First-principles data

With HSE06, we obtain for a neutral W vacancy in Ti4WIn3 (space group P4/mmm) (cell size N_atoms = 32) an electronic density of states near the Fermi level (within about 0.4 eV) of 0.549 states/eV per atom.
Calculations on the (11-20) surface plane of V4InAlC2 (space group P-6m2) (4.4 Å slab) with r2SCAN+D3(BJ)-ATM yield a computed band-gap energy of 0.00 eV.
With SevenNet-0 (machine-learned potential), we obtain for Nb9Ni2Pt16 (space group Immm) (two dopants in close proximity) a pair interaction energy (negative = attractive) of 0.080 eV.
With r²SCAN, we obtain for the (110) surface plane of CsCl-type ThSb (8.1 Å slab) a γ_surf of 0.78 J/m^2.
With PBEsol, we obtain for a substitutional Mg impurity at the Ti site in Be12Ti (space group I4/mmm) (site fraction 1/4) an electronic density of states near the Fermi level (within about 0.4 eV) of 0.191 states/eV per atom.
With r²SCAN, we obtain for a neutral N vacancy (6-fold site) in Zr5TaC2N4 (space group P-6m2) (48-atom host supercell, chemical potentials taken from the elemental phases) an E_form of 3.36 eV.
Calculations on SrMgPdGe2 (space group I-4m2) with MACE-MPA-0 (machine-learned potential) yield a bulk modulus B of 60 GPa.
Calculations on MgHg2STeSe (space group P1) with PET-OMat-S+D3(BJ) (machine-learned potential) yield a θD^el of 156.9 K.
Calculations on the (100) surface of Pt4CuGa (space group C2/m) (16.5 Å film) with optPBE-vdW (remark: doubtful: it includes the strain energy of another functional's geometry) yield a γ_surf of 1.69 J/m^2.
With LDA, we obtain for Cu3SbS4 (space group Pmn21) an electronic density of states near the Fermi level (within about 0.4 eV) of 0.252 states/eV per atom.
Calculations on Fe2Ni5 (space group C2/m) with PBEsol yield an E_form of -0.03 eV atom⁻¹.
With r²SCAN, we obtain for Sc3RhAl3Si2 (space group P-62m) a unit-cell parameter a of 6.592 Å, a c of 4.057 Å, a density of 4.078 g/cm3, a mean nearest-neighbour distance of 2.629 Å and a separation of the closest pair of atoms of 2.562 Å.
Calculations on a neutral Ga vacancy (5-fold site) in CaIrGa3 (space group I4mm) (cell size N_atoms = 25) with PBEsol yield an electronic density of states near the Fermi level (within about 0.4 eV) of 0.475 states/eV per atom.
Calculations on a substitutional As impurity at the Te site (site 5 of 5) in Cd4Hg2SeTe5 (space group P3m1) (site fraction 1/15) with TM (remark: doubtful: it includes the strain energy of another functional's geometry) yield a substitution energy E_sub of 1.02 eV.
With PBEsol, we obtain for a substitutional O impurity at the N site in Sr3IrN3 (space group P63/m) (site fraction 1/12) an electronic density of states near the Fermi level (within about 0.4 eV) of 0.578 states/eV per atom.
Calculations on the (001) surface plane of Ag4SnSe5 (space group I4/m) (5.5 Å slab) with HISS (remark: doubtful: it includes the strain energy of another functional's geometry) yield a γ_surf of 0.22 J/m^2.
Calculations on a substitutional Mo impurity at the Ti site in MAX-phase Ti2GaN (site fraction 1/16) with HSE06 yield a substitution energy E_sub of 1.97 eV.
Calculations on a neutral In vacancy (site 2 of 2) in ScIn2N3 (space group P3m1) (24-atom host supercell, chemical potentials taken from the elemental phases) with HSE06 yield an E_form of 6.20 eV.
Calculations on a neutral vanadium-on-Ta antisite (site 1 of 2) in VTa2NbC4 (space group I-4m2) (32-atom host supercell, chemical potentials taken from the elemental phases) with r²SCAN yield an E_form of 0.44 eV.
Calculations on a neutral F vacancy (3-fold site) in KCd2F5 (space group Immm) (cell size N_atoms = 32) with HSE06 yield a computed largest gap near EF of 4.599 eV and a computed electronic gap between occupied and empty levels of 0.000 eV.
With rMS-RPBEl, we obtain for HfZr2TiS4O4 (space group C2) a hole effective mass mh* harmonically averaged over directions of 0.345 m_e.
With PBEsol, we obtain for a (001) surface slab of KHgSe (around 7 Å in thickness, indices relative to the ordered structure's axes, outermost K exchanged for Cs) a computed minimum direct band gap of 1.182 eV.
Calculations on Sc8PdCu2 (space group C2/m) with r²SCAN yield a separation of the closest pair of atoms of 2.545 Å.
Calculations on CrPdP (space group P-62m) with HISS yield a magnetic moment per atom of 1.07 μ_B/atom.